Computed values

1. VMnO3 (P-1, triclinic), element: V: PBEsol+U+V average Hubbard interaction ⟨U⟩ by the linear-response (LR) method 6.41 eV, mean linear-response V (metal–ligand) 1.14 eV, d-orbital contribution to the valence band maximum from PBEsol+U+V 30 %
2. NaKC2 (Pnma, orthorhombic): DFT (r2SCAN) magnetic moment per atom 0.0 μ_B/atom
3. CuPt-ordered Ga2AsP (R3m, rhombohedral): HSEsol formation energy from the elements -0.5 eV atom⁻¹
4. Co3RuO6 (R3): r2SCAN+U maximum atomic magnetic moment μ_max 2.47 Bohr magnetons, ferromagnetic stabilization energy relative to the lowest competing magnetic order -153 meV per magnetic atom
5. VCo2O4 (I4_1/amd, tetragonal): r2SCAN+U ρ_calc 5.26 g/cm3, energy above the convex hull of competing phases 46 meV/atom
6. RhNi2Co3 (P-62m, hexagonal), j: 0.2, double counting: fixed, kelvin: 600: PBEsol+DMFT at 600 K with J = 0.2 eV and a fixed double counting magnetic-ion contribution to the states at the poorer edge of the DMFT gap (0 if there is no gap or a wide band sets it) 0.0 %
7. EuHCl (P4/nmm, tetragonal): DFT (r2SCAN) maximum atomic magnetic moment μ_max 6.71 Bohr magnetons, saturation magnetic polarisation Js 1.46 T, ferromagnetic stabilization energy relative to the lowest competing magnetic order 2 meV per magnetic atom
8. LiMnPO4·6H2O (R3, rhombohedral): r2SCAN+U+rVV10 formation energy from the elements -1.5 eV atom⁻¹
9. CaNiSe2O6 (C2/c, monoclinic), transition: Néel: r2SCAN+U fit to orders Curie-Weiss temperature from energy mapping 0.0 K
10. PdMg7 (C2/m, monoclinic): DFT (r2SCAN) ρ_calc 2.85 g/cm3, energy above the convex hull of competing phases 56 meV/atom, cohesive energy per atom 2.17 eV atom⁻¹, total density of states (TDOS) at EF 0.26 per eV per atom
11. CrCoB2 (I-4m2): DFT (PBE) average volume per atom 8 Å3/atom
12. Fe2KSe2 (I4/mmm, tetragonal): DFT (PBEsol) magnetic moment per atom 0.0 μ_B/atom
13. SnCs2GeBr6 (R3m, rhombohedral): r2SCAN+rVV10 magnetic moment per atom 0.0 μ_B/atom
14. Ti2Sn3 (Cmce): DFT (r2SCAN) formation energy from the elements -0.3 eV atom⁻¹
15. TlPt2Y (Pmma, orthorhombic): DFT (r2SCAN) magnetic moment per atom 0.0 μ_B/atom
16. PtBa5As3 (P6_3/mcm, hexagonal): DFT (r2SCAN) magnetic moment per atom 0.1 μ_B/atom